We ran DFT (r2SCAN) on MoTaTi (C2/m, No. 12) and found that its ΔE$_f$ is -0.13 eV per atom.